Compound; Space group; System; expt.; Method; Remark; Result
Y2SiTe; R-3m; -; -; r²SCAN; -; "crystallographic density D_x 5.02 g/cc; signed distance to the hull of all other phases (positive above) 10 meV per atom; cohesive energy 5.10 eV/atom; DOS(E_F) 0.11 per eV per atom"
Zn2TaN3; P63mc; -; -; HSE06; -; calculated minimum vertical gap between the valence and conduction bands 3.59 eV
Ca3MoO6; R-3; O vacancy; -; the study of a defect in HSE06 (with r²SCAN's lattice and size correction); -; distance of the deepest anion-vacancy transition level from the closest band edge in HSE06 0.93 eV
monoclinic Ga2S3; Cc; -; band gap 2.8 eV; HSE06; -; calculated VBM–CBM gap 2.95 eV
Sr3Nb2O8; R-3m; -; -; HSE06; -; "calculated minimum vertical gap between the valence and conduction bands 5.86 eV; bandgap calculated with spin–orbit coupling (SOC) 5.82 eV"
Pb2MgO5; Cmcm; -; -; HSE06 with spin-orbit coupling where it matters, over all directions; -; electron band mass 0.24 mₑ
(10-12) BaLa2Te3 surface; P-3m1; -; -; r²SCAN; -; r2SCAN molecular adsorption energy of N2 -0.36 eV
Sr5Al6O14; Cmc21; -; -; HSE06; -; magnetization M 0.00 μB/atom
TaW4; R-3m; -; -; r²SCAN; -; magnetization M 0.00 μB/atom
Mg2MnWO6; R3; -; -; HSE06; -; calculated VBM–CBM gap 3.07 eV
Co3Sn5Ge; C2/m; -; -; r²SCAN; -; volume 20.6 Å³/atom
Tl2HgSiSe4; I-42m; -; density 7.39 g/cm³ (tetragonal, X-ray density); r²SCAN+rVV10; -; "crystallographic density D_x 7.37 g/cc; signed distance to the hull of all other phases (positive above) 0 meV per atom; cohesive energy 3.10 eV/atom"
HfTa4Mo5; P4/mmm; -; -; r²SCAN; 55% if the elements aren't told apart; fraction of the Wulff shape covered by the predominant {hkl} family 35 %
GdRhIn2; Cmcm; -; -; r²SCAN; -; "equilibrium crystal shape (ECS) elongation 1.01; Wulff shape flatness 1.12; fraction of the Wulff shape covered by the predominant {hkl} family 38 %; average surface energy of the equilibrium crystal shape 1.08 J/m²; formation energy of a 5-nanometer particle -0.521 eV/atom; sphericity of the Wulff shape 0.95"
NbP; I41md; F_i defect; -; r²SCAN; -; "F–host binding energy for a single guest atom 1.48 eV; V(host + one F atom) − V(host) 9.9 Å³; change in total magnetic moment of the cell on adding one F atom 0.00 Bohr magnetons"
Bi3ScO6; R-3; -; -; r²SCAN; -; electronic dielectric permittivity ε_el (r2SCAN meta-GGA) 5.65
ScGa(BO3)2; R-3; (10-14) surface; -; r²SCAN; -; "EA (semi-local DFT) 2.85 eV; semilocal IP 7.90 eV"
Sr2Cu2In; Immm; -; -; r²SCAN+rVV10; -; "equilibrium crystal shape (ECS) elongation 1.09; Wulff shape flatness 1.008; fraction of the Wulff shape covered by the predominant {hkl} family 35 %; average surface energy of the equilibrium crystal shape 0.81 J/m²; formation energy of a 5-nanometer particle -0.049 eV/atom; sphericity of the Wulff shape 0.95"
Ag2CdSiSe3S; Pc; -; -; r²SCAN+rVV10; -; volume 24.4 Å³/atom
Hf2V3Co; P63/mmc; -; -; r²SCAN; -; "average surface energy of the equilibrium crystal shape 2.46 J/m²; Wulff shape flatness 1; equilibrium crystal shape (ECS) elongation 1.14; formation energy of a 5-nanometer particle 0.157 eV/atom"
Hf4ZrC5; I4/m; -; -; r²SCAN; -; bulk modulus B 243 GPa
ZrCoAs; Pnma; -; -; r²SCAN; -; formation energy -0.86 eV/atom
(111) Mn2Fe5Al surface; P4/mmm; -; -; r²SCAN; -; surface formation energy 2.33 J/m²
Li2CdSb; Fm-3m; -; -; r²SCAN+rVV10; -; magnetization M 0.00 μB/atom
Rh3Zn2Si; Cmmm; -; -; RPBE; -; "adsorption energy of atomic hydrogen at the GGA-RPBE level -0.28 eV; RPBE-calculated adsorption energy E_ads for CO -1.56 eV; difference in adsorption energy (H minus CO) calculated with the RPBE functional 1.28 eV"
AgAuTeS3; P21/c; -; -; r²SCANh; -; magnetization M 0.00 μB/atom
Sc3Mg2Tc; P-3m1; -; -; r²SCAN+rVV10; -; calculated VBM–CBM gap 0.00 eV
HfSi2O6; C2/c; -; -; r²SCAN; -; bulk modulus B 90 GPa
LuNbGe; P4/nmm; -; -; r²SCAN+rVV10; -; "shear modulus 55 GPa; elastic modulus 143 GPa"
(01-12) ThZr2Fe9 surface; R-3m; -; -; r²SCAN; -; surface formation energy 2.24 J/m²
Cd4BeS5; I-4; -; -; the study of doping limits (r²SCAN+rVV10, against HSE06's band edges); -; "depth of the n-type pinning level below the bottom of the conduction band -0.40 eV; E_F − E_V at the p-type doping limit -0.03 eV"
Mg4FeO5; C2/m; -; -; r²SCAN+U; -; formation energy -2.72 eV/atom